According to r2SCAN, RhOF in No. 84 has a ΔE_f of -1.28 eV/atom.
According to PBE, La2Al2Br in No. 166 has a ΔE_f of -0.90 eV/atom.
According to r2SCAN, ThVO4F in No. 14 has a ΔE_f of -3.43 eV/atom.
At the r²SCAN+U level, dittmarite-type KMnPO4·H2O shows a ΔE_f of -2.08 eV/atom.
At the HSE06 level, sulvanite-type Cu3TaSe4 shows a ΔE_f of -0.67 eV/atom.
At the r2SCAN level, K2C3O7 in No. 1 shows a ΔE_f of -1.63 eV/atom.
At the r2SCAN level, NiCoSe2 in P-4m2 shows a ΔE_f of -0.27 eV/atom.
According to HSE06, Li2Ba2WO6 in R-3m has a ΔE_f of -2.50 eV/atom.